First-principles data

r2SCAN+rVV10 run on rhombohedral BaNbO3 (space group R-3m) (remark: the magnetic order is undecided) finished: net magnetic moment = 0.00 μB/atom
r2SCAN+rVV10 run on monoclinic MoTeCl3O2F3 (space group Cm) finished: bulk modulus = 20 GPa
r2SCAN meta-GGA run on cubic Sc2MgNi (space group F-43m) finished: bulk modulus = 73 GPa
r2SCAN+rVV10 run on Li3ScMo2Ir6 (space group P-3m1) finished: formation energy = -0.35 eV/atom
HSE06 hybrid DFT run on tetragonal LiHoMgWN4 (space group I-4) (remark: 4f levels left out) finished: theoretical band gap = 3.79 eV
r2SCAN meta-GGA run on InHfTaO6 (space group P42nm), temperature: 300 finished: lattice thermal conductivity in its best direction at 300 K by the Boltzmann equation in r2SCAN = 12.79 W/(m K), mean lattice thermal conductivity with one isotope of each element at 300 K by the Boltzmann equation in r2SCAN = 12.48 W/(m K), share of the heat-carrying phonons' scattering that is by four-phonon collisions at 300 K by the Boltzmann equation in r2SCAN = 5.7 %, free path beyond which half of the heat is carried at 300 K by the Boltzmann equation in r2SCAN = 48.5 nm, lattice thermal conductivity along a at 300 K by the Boltzmann equation in r2SCAN = 12.21 W/(m K), lattice thermal conductivity along b at 300 K by the Boltzmann equation in r2SCAN = 12.21 W/(m K)
HSE06 hybrid DFT run on CsIn(TeO3)BrCl (space group P-1) finished: formation energy = -1.39 eV/atom
r2SCAN+U run on orthorhombic ordered Sn0.5Ge0.5O2 (space group Cmmm), ISPIN = 1 finished: formation energy = -1.89 eV/atom
r2SCAN meta-GGA run on monoclinic AgAlSeS (space group Cc), (010) face finished: surface energy = 0.47 J/m2
HSE06 hybrid DFT run on Cu2ZnSiTe4 (space group I-4) finished: theoretical least direct gap = 1.55 eV, density = 5.63 g/cm³, energy above competing phases = -11 meV/atom; vs measured: Cu2ZnSiTe4 (stannite, I-42m): band gap = 1.47 eV (300 K, direct); Cu2ZnSiTe4 (tetragonal): density = 5.795 g/cm³ (from X-ray cell)
r2SCAN with the gap of HSE06, with independent particles run on Li2TiMoO6 (space group R3), gap: HSE06, wavelength: 248, period: 100, width: 30, height: 150 finished: film's refractive index n at 248 nm = 3.17, film's extinction coefficient k at 248 nm = 1.43
r2SCAN meta-GGA run on orthorhombic CrSi2O5 (space group Pnma), temperature: 300 (remark: without scattering by spins) finished: lattice thermal conductivity in its best direction at 300 K by the Boltzmann equation in r2SCAN = 7.52 W/(m K), mean lattice thermal conductivity with one isotope of each element at 300 K by the Boltzmann equation in r2SCAN = 4.13 W/(m K), lattice thermal conductivity along a at 300 K by the Boltzmann equation in r2SCAN = 1.43 W/(m K), lattice thermal conductivity along b at 300 K by the Boltzmann equation in r2SCAN = 7.52 W/(m K), lattice thermal conductivity along c at 300 K by the Boltzmann equation in r2SCAN = 3.35 W/(m K)
r2SCAN+rVV10 run on orthorhombic K2Li2Ba4Ag4Po3Te9 (space group Pmm2) finished: volume = 31.3 Å³/atom
the bands' velocities (r2SCAN, with PBEsol's spin-orbit correction) run on hexagonal Sc2AsTe (space group P63/mmc), spin-orbit: if heavy finished: plasma energy in r2SCAN, with any correction for spin-orbit coupling = 3.27 eV
HSE06 with spin-orbit coupling where it matters, averaged at 300 K, over all directions run on InS (space group Immm) finished: mean hole mass in HSE06 = 1.23 mₑ
r2SCAN meta-GGA run on Ca2Th4P5 (space group P-3m1) finished: lowest plasma frequency of any direction = 1.33 eV, highest plasma frequency of any direction = 3.58 eV, plasma frequency along a = 3.58 eV, plasma frequency along b = 3.58 eV, plasma frequency along c = 1.33 eV, root-mean-square Fermi velocity = 4.31 10⁵ m/s
r2SCAN+U run on Cr3Rh2O12 (space group Pbcn) finished: bulk modulus = 75 GPa
r2SCAN meta-GGA run on rock salt scandium monoselenide (space group Fm-3m) finished: formation energy = -1.80 eV/atom
r2SCAN meta-GGA run on monoclinic Ca2OBr2 (space group P21/m) finished: volume = 26.2 Å³/atom
r2SCAN meta-GGA run on tetragonal LaY2Zr6N9 (space group I4/mmm) finished: formation energy = -1.81 eV/atom
r2SCAN meta-GGA run on D022 titanium trialuminide finished: redness a* less yellowness b* = -8.0
r2SCAN meta-GGA run on hexagonal ThOs2 (space group P63/mmc) finished: Fermi velocity = 3.24 10⁵ m/s
r2SCAN+rVV10 run on tetragonal CuBe2GaTe4 (space group I-4), temperature: 300 finished: lattice thermal conductivity in its best direction at 300 K by the Boltzmann equation in r2SCAN = 19.64 W/(m K), mean lattice thermal conductivity with one isotope of each element at 300 K by the Boltzmann equation in r2SCAN = 19.95 W/(m K), share of the heat-carrying phonons' scattering that is by four-phonon collisions at 300 K by the Boltzmann equation in r2SCAN = 9.4 %, free path beyond which half of the heat is carried at 300 K by the Boltzmann equation in r2SCAN = 229.9 nm, lattice thermal conductivity along a at 300 K by the Boltzmann equation in r2SCAN = 19.64 W/(m K), lattice thermal conductivity along b at 300 K by the Boltzmann equation in r2SCAN = 19.64 W/(m K)
r2SCAN meta-GGA run on tetragonal LiCu2Mn5Te8 (space group P-4m2) finished: density = 5.05 g/cm³, energy above competing phases = 77 meV/atom, cohesive energy = 3.17 eV/atom, states at Fermi level = 0.43 per eV per atom